PET-MAD-S 1.6 (machine-learned potential) gives cadmium on the indium site (CdIn) (next to 4 P) in rhombohedral ordered In0.5Ga0.5P0.75As0.25 (R3m) (site fraction 1/8) a substitution energy of 0.71 eV.
GGA-PBE gives rhombohedral InGaNAs(11-20) surface (R3m) (5.6 Å thick) a CBM depth below vacuum of 4.53 eV.
GGA-PBE gives As substituting for Ge in GeSi7 (Pm) (1 in 4) a theoretical largest energy gap near the Fermi level of 0.288 eV and a theoretical gap between the highest occupied and lowest unoccupied levels of 0.000 eV.
GGA-PBEsol gives lead on the aluminum site (PbAl) (site 2 of 2) in trigonal InAl2P3 (P3m1) (site fraction 1/8) (remark: doubtful: the moment doesn't fit the electron count, so bands are partly filled on this k-mesh) a total magnetization of the cell of 0.555 μ_B and a maximum spin magnetic moment on a single atom of 0.069 μ_B.